Formula, Case, Theory, Remark, Result
clean alpha-Al2O3 (0001), "ordered monolayer of the thiol C8H18S (R-SH → RS* + H*, R = octyl, H* on a surface anion), 3.41 molecules/nm², 2 per cell", r2SCAN+rVV10 on rev-vdW-DF2 geometries, not checked against measurements, "average reaction energy per adsorbate (uncoated surface and gas as reference, negative = favourable) -2.09 eV"
clean Mo(110), "ordered monolayer of the alkyne C14H26 (R-C≡CH → RCC* + ½ H2, R = dodecyl), 4.09 molecules/nm², 2 per cell", BEEF-vdW on rev-vdW-DF2 geometries, not checked against measurements, "average reaction energy per adsorbate (uncoated surface and gas as reference, negative = favourable) -3.72 eV; substrate workfunction (WF) before SAM deposition 4.80 eV"
clean Cu(100), "ordered monolayer of the alkyne C20H38 (R-C≡CH → RCC* + ½ H2, R = octadecyl), 3.94 molecules/nm², 1 per cell", rev-vdW-DF2, not checked against measurements, "average reaction energy per adsorbate (uncoated surface and gas as reference, negative = favourable) -2.58 eV; monolayer formation energy per unit area from the uncoated surface and the gas (negative if favourable) -10.2 eV/nm²; substrate workfunction (WF) before SAM deposition 4.82 eV"
clean TiN(100) surface, "ordered monolayer of the carboxylic acid C13H26O2 (R-COOH → RCOO* + ½ H2, R = dodecyl), 4.48 molecules/nm², 2 per cell", r2SCAN+rVV10 on rev-vdW-DF2 geometries, not checked against measurements, "average reaction energy per adsorbate (uncoated surface and gas as reference, negative = favourable) -3.50 eV; substrate workfunction (WF) before SAM deposition 2.78 eV"
clean Au(111), "ordered monolayer of the thiol C11H24S (R-SH → RS* + ½ H2, R = undecyl), 4.58 molecules/nm², 1 per cell", optB88-vdW on rev-vdW-DF2 geometries, not checked against measurements; without the metal adatoms that real thiolates bind; without the herringbone reconstruction, "average reaction energy per adsorbate (uncoated surface and gas as reference, negative = favourable) -1.78 eV"
clean monoclinic ZrO2(-111), "ordered monolayer of the carboxylic acid C3H6O2 (R-COOH → RCOO* + H*, R = ethyl, H* on a surface anion), 2.25 molecules/nm², 1 per cell", BEEF-vdW on rev-vdW-DF2 geometries, not checked against measurements, "average reaction energy per adsorbate (uncoated surface and gas as reference, negative = favourable) -2.05 eV"
clean monoclinic WO3(001), "ordered monolayer of the amine C10H6F17N (R-NH2 → RNH2*, R = 1H,1H,2H,2H-perfluorodecyl), 3.69 molecules/nm², 2 per cell", rev-vdW-DF2, not checked against measurements, "average reaction energy per adsorbate (uncoated surface and gas as reference, negative = favourable) -2.20 eV; monolayer formation energy per unit area from the uncoated surface and the gas (negative if favourable) -8.1 eV/nm²"
(0001) face of α-quartz (SiO2) carrying 9.7 geminal silanol groups per square nanometre, "ordered monolayer of the aminosilane C15H35NSi (O-H* + R-SiMe2(NMe2) → O-SiMe2R* + HNMe2, R = undecyl), 1.95 molecules/nm², 2 per cell", BEEF-vdW on rev-vdW-DF2 geometries, not checked against measurements, "average reaction energy per adsorbate (uncoated surface and gas as reference, negative = favourable) -1.22 eV"
bare rutile SnO2(110), "ordered monolayer of the thiol C8H18S (R-SH → RS* + H*, R = octyl, H* on a surface anion), 4.66 molecules/nm², 2 per cell", r2SCAN+rVV10 on rev-vdW-DF2 geometries, "not checked against measurements; sensitive to the slab's thickness; the slab's gap closes, so charge may pass between its sides", "average reaction energy per adsorbate (uncoated surface and gas as reference, negative = favourable) -1.99 eV"
clean Ag(111), "ordered monolayer of the phosphonic acid C4H11O3P (R-PO(OH)2 → RPO3H* + ½ H2, R = butyl), 3.47 molecules/nm², 1 per cell", optB88-vdW on rev-vdW-DF2 geometries, not checked against measurements, "average reaction energy per adsorbate (uncoated surface and gas as reference, negative = favourable) -1.60 eV"
bare wurtzite ZnO(10-10), "ordered monolayer of the thiol C10H5F17S (R-SH → RS* + H*, R = 1H,1H,2H,2H-perfluorodecyl, H* on a surface anion), 1.99 molecules per nm², 1 per cell", r2SCAN+rVV10 on rev-vdW-DF2 geometries, not checked against measurements, "average reaction energy per adsorbate (uncoated surface and gas as reference, negative = favourable) -2.86 eV"
pristine anatase TiO2(101), "ordered monolayer of the amine C10H6F17N (R-NH2 → RNH2*, R = 1H,1H,2H,2H-perfluorodecyl), 2.07 molecules/nm², 2 per cell", r2SCAN+rVV10 on rev-vdW-DF2 geometries, not checked against measurements, "average reaction energy per adsorbate (uncoated surface and gas as reference, negative = favourable) -2.25 eV"